monoclinic ZrO2 (No. 14), mercury dopant on a zirconium site, charge -1, spin 1/2, about C1 symmetry, nucleus: Zr with 7 O at 2.01 to 2.33 Å, 4.67 Å from the atom with the most spin by r²SCAN on HSE06 geometries (remark: this charge is never the stable one; the isotropic part is numerically unsure by about 3 MHz; the isotropic part lacks core polarization; in a test radical the isotropic part was over 25% off the all-electron value) -> a_iso(⁹¹Zr) -13.9 MHz